crystal  symmetry  theory  result
ordered Cs0.5Rb0.5FeI4  C2/m, no. 12  r²SCAN+U+rVV10  electrons per atom (filled shells, I 5p) 5.5; band centre from the valence band top (filled shells, I 5p) -1.33 eV
Mg2Cu3Zn  P63/mmc  r²SCAN  electrons per atom (filled shells, Cu 3d) 9.8; band centre from the Fermi level (filled shells, Cu 3d) -3.18 eV; electrons per atom (filled shells, Zn 3d) 10; band centre from the Fermi level (filled shells, Zn 3d) -7.55 eV
TiMnAs  Pnma  r²SCAN  electrons per atom (filled shells, Ti 3d) 3.0; band centre from the Fermi level (filled shells, Ti 3d) -2.21 eV; electrons per atom (filled shells, Mn 3d) 5.8; band centre from the Fermi level (filled shells, Mn 3d) -2.40 eV; electrons per atom (filled shells, As 4s) 1.5; band centre from the Fermi level (filled shells, As 4s) -12.61 eV
C22H24CoN4O8  P-1, no. 2  r²SCAN+rVV10  electrons per atom (filled shells, N 2p) 3.2; band centre from the valence band top (filled shells, N 2p) -5.94 eV; electrons per atom (filled shells, H 1s) 0.6; band centre from the valence band top (filled shells, H 1s) -7.24 eV; electrons per atom (filled shells, Co 3d) 7.2; band centre from the valence band top (filled shells, Co 3d) -1.69 eV
Y2AlSn2 intermetallic  Immm, no. 71  r²SCAN  electrons per atom (filled shells, Y 4d) 2.1; band centre from the Fermi level (filled shells, Y 4d) -1.75 eV; electrons per atom (filled shells, Al 3p) 2.2; band centre from the Fermi level (filled shells, Al 3p) -3.06 eV; electrons per atom (filled shells, Sn 5s) 1.3; band centre from the Fermi level (filled shells, Sn 5s) -7.63 eV
Ca2GeSe4  Pnma  r²SCAN+rVV10  electrons per atom (filled shells, Ge 4s) 1.3; band centre from the valence band top (filled shells, Ge 4s) -9.10 eV; electrons per atom (filled shells, Ge 4p) 2.2; electrons per atom (filled shells, Se 4p) 4.9; band centre from the valence band top (filled shells, Se 4p) -1.49 eV
CuNa2P2O7  C2/c, no. 15  r²SCAN+U  electrons per atom (filled shells, Cu 3d) 9.2; band centre from the valence band top (filled shells, Cu 3d) -3.21 eV; electrons per atom (filled shells, P 3p) 1.1; band centre from the valence band top (filled shells, P 3p) -5.19 eV; electrons per atom (filled shells, O 2p) 5.1; band centre from the valence band top (filled shells, O 2p) -2.86 eV
manganese cobalt platinum nitride (MnCo2PtN)  P4/mmm, no. 123  r²SCAN  electrons per atom (filled shells, N 2p) 4.4; band centre from the Fermi level (filled shells, N 2p) -6.43 eV
Hf3Zr2In3 intermetallic  Pmmm, no. 47  r²SCAN  electrons per atom (filled shells, In 5p) 2.3; band centre from the Fermi level (filled shells, In 5p) -2.73 eV
barium silver silicide (Ba8Ag2Si)  Cm, no. 8  r²SCAN  electrons per atom (filled shells, Ba 5p) 6.0; band centre from the Fermi level (filled shells, Ba 5p) -14.58 eV; electrons per atom (filled shells, Ag 4d) 9.9; band centre from the Fermi level (filled shells, Ag 4d) -4.85 eV; electrons per atom (filled shells, Si 3p) 4.4; band centre from the Fermi level (filled shells, Si 3p) -1.21 eV
La3Au4Al7 intermetallic  C2/m, no. 12  r²SCAN  electrons per atom (filled shells, Al 3p) 2.2; band centre from the Fermi level (filled shells, Al 3p) -3.07 eV
NiIr2Ga3 intermetallic  P4/mmm, no. 123  r²SCAN  electrons per atom (filled shells, Ni 3d) 8.9; band centre from the Fermi level (filled shells, Ni 3d) -2.19 eV; electrons per atom (filled shells, Ir 5d) 8.1; band centre from the Fermi level (filled shells, Ir 5d) -3.48 eV; electrons per atom (filled shells, Ga 4s) 1.0; band centre from the Fermi level (filled shells, Ga 4s) -8.39 eV
C10H8Br4N2Pt  Pc, no. 7  r²SCAN+rVV10  electrons per atom (filled shells, N 2p) 3.4; band centre from the valence band top (filled shells, N 2p) -5.73 eV; electrons per atom (filled shells, H 1s) 0.7; band centre from the valence band top (filled shells, H 1s) -5.90 eV; electrons per atom (filled shells, Pt 5d) 8.1; band centre from the valence band top (filled shells, Pt 5d) -3.51 eV
PdSO4  Cc, no. 9  r²SCAN+rVV10  electrons per atom (filled shells, Pd 4d) 8.5; band centre from the valence band top (filled shells, Pd 4d) -1.36 eV; electrons per atom (filled shells, S 3p) 1.2; band centre from the valence band top (filled shells, S 3p) -7.61 eV; electrons per atom (filled shells, O 2p) 4.8; band centre from the valence band top (filled shells, O 2p) -4.50 eV
potassium lithium plutonium sulfide (K2Li2PuS4)  C2/m, no. 12  r²SCAN  electrons per atom (filled shells, K 3p) 6.0; band centre from the valence band top (filled shells, K 3p) -13.23 eV; electrons per atom (filled shells, Pu 6d) 2.4; electrons per atom (filled shells, Pu 5f) 5.0; band centre from the valence band top (filled shells, Pu 5f) -1.10 eV; electrons per atom (filled shells, S 3p) 4.9
FeSeO4  Pnma  r²SCAN+U  electrons per atom (filled shells, Fe 3d) 6.1; band centre from the valence band top (filled shells, Fe 3d) -3.19 eV; electrons per atom (filled shells, Se 4p) 1.4; band centre from the valence band top (filled shells, Se 4p) -7.27 eV; electrons per atom (filled shells, O 2p) 4.9; band centre from the valence band top (filled shells, O 2p) -4.21 eV